Al2S2Se3 (space group Cm, No. 8), +1% uniaxial deformation along [010] | HSE | computed bandgap: 2.7 eV